Simulation summary

Compound; Symmetry; System; Theory; Remark; Result
Ba₂Te₂Se₃S; Amm2, no. 38; -; DFT-r2SCAN; -; "density of states within about 0.4 eV of the Fermi energy 0.197 states/eV per atom; energy relative to the composition-weighted average of BaTeSe₂ and BaTeS₂ in their P4mm forms 6.031 meV/atom"
Hf3FePt12; P4/mmm; neutral Hf vacancy (site 1 of 2), 32-atom cell; DFT-PBEsol; -; "density of states within about 0.4 eV of the Fermi energy 0.684 states/eV per atom; spin polarization near EF -14.49 %; total magnetic moment per cell 9.433 Bohr magnetons; largest on-site spin moment 3.446 Bohr magnetons"
Zr₅AlSn₃; P6₃/mcm, no. 193; -; DFT-r2SCAN; -; density of states within about 0.4 eV of the Fermi energy 0.618 states/eV per atom
Hf₄IrZn₃; Pmmm, no. 47; -; HISS; -; density of states within about 0.4 eV of the Fermi energy 0.380 states/eV per atom
Au₆Sn₂Bi; C2/c, no. 15; Sb_Bi center, 1/4 substitution; HSE12; -; density of states within about 0.4 eV of the Fermi energy 0.295 states/eV per atom
HfAs; R3m, no. 160; -; DFT-HSE06; -; density of states within about 0.4 eV of the Fermi energy 0.199 states/eV per atom
Zr₆RhBi₂; P6̄2m, no. 189; -; DFT (LDA); -; density of states within about 0.4 eV of the Fermi energy 0.888 states/eV per atom
FeNiSnO4; Imma; Cu substituting for Fe, 1 in 4; DFT-PBEsol; -; "density of states within about 0.4 eV of the Fermi energy 0.427 states/eV per atom; spin polarization near EF -49.37 %; total magnetic moment per cell 5.185 Bohr magnetons; largest on-site spin moment 3.329 Bohr magnetons"
BaSi2; R-3m; La substituting for Ba, 1 in 8; TPSS; doubtful; density of states within about 0.4 eV of the Fermi energy 0.313 states/eV per atom
Fe₃ZnSb₈; P2/m, no. 10; -; DFT-PBEsol; -; "density of states within about 0.4 eV of the Fermi energy 0.532 states/eV per atom; spin polarization near EF -10.71 %; largest on-site spin moment 0.857 Bohr magnetons"
Ge2SbS3; P-1; Se substituting for Sb, 1 in 6; mBEEF; -; density of states within about 0.4 eV of the Fermi energy 0.173 states/eV per atom
Ru2Co3Al5; P4/mmm; neutral Co vacancy (14-fold site), 40-atom cell; DFT-PBEsol; -; density of states within about 0.4 eV of the Fermi energy 0.574 states/eV per atom
CoNi₄Si₁₀; C2/m, no. 12; neutral Vac_Ni center (site 2 of 2), cell size N_atoms = 45; DFT (LDA); -; density of states within about 0.4 eV of the Fermi energy 0.265 states/eV per atom
Sc₃ZrGa₁₂; P4/mmm, no. 123; neutral Vac_Ga center (site 3 of 5), cell size N_atoms = 32; DFT-PBEsol; -; density of states within about 0.4 eV of the Fermi energy 0.362 states/eV per atom
Y₄Pd₃Ge; Pmm2, no. 25; neutral Vac_Y center (next to 4 Ge and 3 Pd), cell size N_atoms = 32; DFT-PBEsol; -; density of states within about 0.4 eV of the Fermi energy 0.675 states/eV per atom
Y₂CS; R3̄m, no. 166; -; DFT-PBEsol; -; density of states within about 0.4 eV of the Fermi energy 0.183 states/eV per atom
ScZr₁₂Al₃; P4/mmm, no. 123; neutral Vac_Zr center (site 5 of 5), cell size N_atoms = 32; DFT-r2SCAN; -; density of states within about 0.4 eV of the Fermi energy 1.036 states/eV per atom
Y₃Ir₇B₂; C2/m, no. 12; neutral Vac_Ir center (6-fold site), cell size N_atoms = 36; vdW-DF-C09; -; density of states within about 0.4 eV of the Fermi energy 0.714 states/eV per atom
YIr₆Ge₃Si; P6̄m2, no. 187; -; optB88-vdW; -; density of states within about 0.4 eV of the Fermi energy 0.369 states/eV per atom
AgInGa₂; P4/mmm, no. 123; Au_Ag center, 1/8 substitution; HSE12s; -; density of states within about 0.4 eV of the Fermi energy 0.326 states/eV per atom
ScHfGa6; P4/mmm; neutral Ga vacancy (next to 8 Ga and 4 Hf), 32-atom cell; r2SCAN+SOC; -; density of states within about 0.4 eV of the Fermi energy 0.313 states/eV per atom
Nb₂W₂Mo₃C₇; P3m1, no. 156; Ag_Mo center (site 2 of 3), x_Ag = 16.7%; HSEsol; -; density of states within about 0.4 eV of the Fermi energy 0.254 states/eV per atom
Y10Sn3As3; P-62m; neutral As-on-Sn antisite, 32-atom cell; DFT-r2SCAN; -; density of states within about 0.4 eV of the Fermi energy 0.672 states/eV per atom
Ca₂PtPd₃Ga₄; C222, no. 21; Cd_Ga center (site 2 of 3), 1/12 substitution; DFT-HSE06; -; density of states within about 0.4 eV of the Fermi energy 0.367 states/eV per atom